When Cl migration by the interstitial mechanism in Ti5Si3 (P63/mcm) (in the fastest direction, along [001], under 1 bar of Cl2, as if the solution stayed dilute and no compound formed) is calculated with PBEsol + harmonic transition-state theory on rescaled r²SCAN geometries and vibrations (remark: not checked against measurements; one saddle of the network is mostly a move of host atoms, with an assumed prefactor; beyond the dilute limit, so only a formal value), the log10 permeability in atoms/(m·s) at 100 °C is 3.5, the log10 permeability in atoms/(m·s) at 400 °C is 9.4 and the log10 permeability in atoms/(m·s) at 800 °C is 12.2.
When the elementary step H2O2_ad → 2 OH_ad on Rh(111) with an O precoverage of 11.9 × 10¹⁴ atoms/cm² (1.01 nm² cell) is calculated with rev-vdW-DF2 (remark: this method missed its lab check on clean surfaces' barriers; any barrier to entering the layer is left out), the saddle-point energy with respect to the gaseous reactant is -0.23 eV.
When a Zn atom (bonded to 3 O and 1 H; to 4 O without the defect; 1.71 Å from the defect) at an O vacancy holding two H (charge 0; as two H on metals; the missing O was bonded to 4 Zn; nearest metals Zn at 2.0 Å, Zn at 2.1 Å, Zn at 2.4 Å, Zn at 2.8 Å and Zn at 2.9 Å) in a-GaZnO (Ga:Zn = 1:5) is calculated with HSE06 on r²SCAN geometries (remark: such values missed their lab check; a learned potential made the glass; includes a lasting rearrangement of the glass), the ⁶⁷Zn C_Q is 28.8 MHz.
When atomic Si adsorbed on Si-terminated NiSi2(111) precovered with 5.2 CH3 per nm² (1.15 nm² cell) is calculated with rev-vdW-DF2, the shortest interfacial Si–Ni bond, adsorbate Si to surface Ni is 2.42 Å and the shortest bond from adsorbate Si to surface Si is 2.53 Å.
We ran ωB97M-V//ωB97X-D3(BJ) on the gas-phase dissociation TiCl4(thf)⁻ → TiCl4⁻ + THF (thf: tetrahydrofuran) (remark: not checked against measurements; far from the other functionals) and found that its dissociation energy at 0 K is 0.37 eV.
When a free-standing 0.44 nm thick (100) film of OsSi (Pm-3m) (3 atomic layers, both faces Si-terminated, 300 K, current along [011]) is calculated with PBEsol + non-self-consistent spin-orbit coupling on rescaled r²SCAN geometries (remark: not checked against measurements), the G_ball/W is 4.61 G₀/nm, the ballistic conductance per unit cross-sectional area is 0.811 ×10¹⁵ S/m², the Sharvin conductance per unit area relative to the bulk value is 2.37 and the fraction of bulk conductivity at the same constant scattering time is 1.37.
We ran r²SCAN-D4/SMD//B3LYP-D4 on the reaction HF + Ga(OH)2(NHGaF(OH)(H2O))(H2O) → Ga(OH)2(NH2)(H2O) + GaF2(OH)(H2O) in water (undissociated molecules at 1 mol/L in pure water, no explicit solvent) (remark: checked against only a few measurements; the continuum hydrates HF too weakly) and found that its G(products) − G(reactants) at 25 °C is -38.1 kJ mol⁻¹.
When an O atom (bonded to 2 In and 2 Zn; to 1 In and 2 Zn without the defect; 3.90 Å from the defect) at an O vacancy holding two H (charge +2; as one H on metal and a hydroxyl; the missing O was bonded to 1 In and 3 Zn; nearest metals In at 1.9 Å, Zn at 2.2 Å, Zn at 2.2 Å, Zn at 2.3 Å and In at 3.3 Å) in amorphous In-Zn oxide (In:Zn = 1:3) is calculated with r2SCAN (remark: not checked against measurements; a learned potential made the glass; without the cell's charged background, about 0.2 eV higher per unit of positive charge; with the core hole its sign may differ), the initial-state O 1s binding energy relative to the average for oxygen in the defect-free film is -0.32 eV and the initial-state ΔBE(O 1s) vs. the same atom without the defect is 0.00 eV.
When a neutral Sn atom on Ge's site in Ge(110):Cl (1.36 nm² cell) is calculated with ωB97M-V//r²SCAN+rVV10 (remark: r2SCAN+rVV10 missed its lab check; includes the strain of a crowded layer), the segregation energy from the 6th layer to the outermost layer, negative when segregation is favoured is -0.06 eV, the 6th-to-2nd-layer segregation energy, negative when segregation is favoured is -0.03 eV, the ΔE_seg(L6→L3), negative for favourable segregation is -0.04 eV and the segregation energy to the 4th atomic layer from the 6th (negative = energetically favored) is -0.03 eV.
When an O vacancy with added 2 H near the interface of SiO2 on the polar faces of Al0.25Ga0.75N (1.0 Å into the amorphous SiO2 from interface 1, the metal face, (0001), of Al0.25Ga0.75N against SiO2) is calculated with r2SCAN (remark: one site in one model; not checked against measurements), the passivation energy gain relative to 2 free H atoms (positive = bound), for charge +1 both with and without the added atoms is 5.11 eV, the passivation energy gain relative to 2 free H atoms (positive = bound), for charge 0 both with and without the added atoms is 6.18 eV and the binding energy of 2 H atoms with respect to free atoms, positive for bound, Fermi level at the Al0.25Ga0.75N conduction-band edge is 6.18 eV.
When an ordered monolayer of the amine C12H27N (R-NH2 → RNH2*, R = dodecyl) on pristine RuO2(110) (5.1 molecules per nm², 2 per cell) is calculated with rev-vdW-DF2 (remark: this kind of calculation missed its lab check; r2SCAN+rVV10's magnetism here may be an artefact; not every molecule is bonded to the surface; without spin, though the layer may be magnetic), the height of the monolayer's topmost atom above that of the uncoated surface, excluding hydrogen atoms is 15.3 Å.
We ran HSE06 ΔSCF on r²SCAN+rVV10 geometries on a surface Hf atom (bonded to 6 O, and to O of the adsorbate; 1.9 Å below the adsorbate-free surface's top heavy atom; one of 2 alike) beside the adsorbed product of the step Cr(CO)6 → Cr(CO)5* + CO on monoclinic HfO2(-111) hydroxylated to 2.3 bridged and 2.3 terminal OH groups/nm² (coverage 0.76 per nm²) (remark: its lab check passed, but had no case like this; its calibration, in a metal, may not carry over; the product may have lower forms; less sure, as electrons probably drifted into a level that the hole pulls down; less sure for a transition metal in a compound) and found that its binding energy Eb of the hafnium 4f7/2 level with respect to the vacuum level of the surface without adsorbates (calibrated to one measured line) is 21.49 eV.
When C at a vacancy trap on the N sublattice of Nb2N (diniobium nitride) (#162) (the lowest of the inequivalent N sites, C next to 6 Nb) is calculated with r²SCAN+rVV10 on rescaled r²SCAN geometries (remark: not checked against measurements; the lowest interstitial has a host atom off its site, which may take a high barrier to reach; in the undisturbed crystal it would dissolve less, bind to vacancies more strongly and perhaps move faster), the Eb of interstitial C to the vacancy (no ZPE, Eb > 0 for attraction) is 2.01 eV and the zero-point-corrected vacancy binding energy E_bind of interstitial C (ZPE from r2SCAN, positive when binding is favorable) is 2.01 eV.
When the gas-phase abstraction Rh(MeCp)(chd) + H → Rh(cyclo[CH2CHCHCHCHCH])(MeCp) + H2 (chd: 1,3-cyclohexadiene) is calculated with PW6B95-D3(BJ)//ωB97X-D3(BJ) (remark: the same calculation in ωB97M-V missed its lab check on activation energies), the 298 K activation enthalpy for the doublet channel measured from the separated-reactant asymptote is -0.6 kJ mol⁻¹.
We ran PBE0-D3(BJ)//ωB97X-D3(BJ) on the gas-phase dissociative electron attachment e⁻ + YCp2(SH) → YCp2⁻ + SH (remark: not checked against measurements) and found that its 0 K thermochemical threshold energy is 3.83 eV.
When the band of the O-H stretch of weakly hydrogen-bonded OH bonded to Ga and In (one mode per cell) at the reacting site after the step O-H* + Si(OEt)4 → O-Si(OEt)3* + EtOH on a-InGaZnO4 (6.9 OH/nm²) (1.2 nm² cell) is calculated with r²SCAN+rVV10 (remark: one small patch, and a learned potential made the glass; the product may have lower forms), the bond length averaged over the stretching bonds is 0.967 Å, the Cartesian force constant of the bonded pair projected onto the bond axis is 47.8 eV/Å² and the d(H···C) is 2.53 Å.